Task: estimate the HSE06 result for LiGeBO$_4$ (No. 82).
Answer: theoretical energy band gap 6.8 eV

Task: estimate the HSE06 result for Ba(ClO$_3$)$_2$ (No. 43).
Answer: theoretical energy band gap 7.3 eV